DFT results

We ran DFT-PBEsol on Y2Mg4Ca3(10-11) surface (P-3m1) (12.9 Å film) and found that its work function is 3.09 eV.